Computed values

At the GGA-PBEsol level, Pb2TiSnO6 [No. 123] shows a theoretical band-gap energy of 1.80 eV.

At the LDA level, an atomically thin sheet of nickel oxide (biaxial in-plane strain ε = -1%) shows a theoretical band-gap energy of 0.00 eV.

At the HSE level, AgO4I [No. 121] ((001) in-plane biaxial strain of -1%) shows a theoretical band-gap energy of 1.60 eV. In the lab, unstrained AgO4I (I41/a) shows a band gap of 1.69 eV (direct).

According to HSE06@PBE, ordered SnS1.5Se0.5 [No. 46] ((001) in-plane biaxial strain of -1%) has a theoretical band-gap energy of 1.45 eV.